{"formula": "PtSeTe", "sg": "P3m1", "case": "neutral vacancy on the Te sublattice (VTe), simulation box of 27 atoms", "xc": "vdW-DF-cx", "N(E) within ~0.4 eV of EF [states/eV per atom]": 0.372}
{"formula": "rocksalt AlAs", "case": "neutral antisite As on the Al sublattice (AsAl), simulation box of 54 atoms", "xc": "LAK", "remark": "doubtful", "N(E) within ~0.4 eV of EF [states/eV per atom]": 0.298}
{"formula": "WMo3", "sg": "P4/mmm", "case": "neutral vacancy on the Mo sublattice (VMo) (next to 4 Mo and 4 W), simulation box of 32 atoms", "xc": "DFT (r2SCAN)", "N(E) within ~0.4 eV of EF [states/eV per atom]": 0.519}
{"formula": "HfSeTe", "case": "Cl substituting for Te in a sheet, 8.33% Cl", "xc": "DFT-PBE", "remark": "doubtful", "N(E) within ~0.4 eV of EF [states/eV per atom]": 0.209}
{"formula": "In3Al3N4P2", "sg": "P3m1", "case": "neutral vacancy on the In sublattice (VIn) (site 2 of 3), simulation box of 36 atoms", "xc": "DFT-PBE", "N(E) within ~0.4 eV of EF [states/eV per atom]": 0.116}
{"formula": "Re2Ru3Pd3", "sg": "P-1", "case": "Au incorporated on the Ru sublattice (AuRu) (next to 5 Pd, 3 Re and 4 Ru), on 1 of 12 sublattice sites", "xc": "DFT-PBE", "N(E) within ~0.4 eV of EF [states/eV per atom]": 1.075}
{"formula": "HfZrCN", "sg": "R3m", "case": "neutral C vacancy, 28-atom cell", "xc": "DFT-PBEsol", "N(E) within ~0.4 eV of EF [states/eV per atom]": 0.261}
{"formula": "Ni", "case": "Zn at a substitutional site (ZnNi), on 1 of 27 sublattice sites", "xc": "DFT-PBEsol", "N(E) within ~0.4 eV of EF [states/eV per atom]": 1.471, "spin polarisation in the vicinity of the Fermi level [%]": -63.32, "maximum local spin moment [Bohr magnetons]": 0.646}